PBEsol+DMFT gives the (110) facet of Pt4Ni in I4/m (4.3 Å thick film) a highest long-lived on-site d-electron moment in the paramagnetic (PM) phase of 0.569 μ_B, a maximum equal-time d-shell moment of 1.077 μ_B and a m*/m_band of 1.291. PBEsol gives Si substituting for O (next to 2 Mg and 2 Ti) in karrooite (MgTi2O5) in Cmcm (1 in 30) a substitutional energy of 10.34 eV.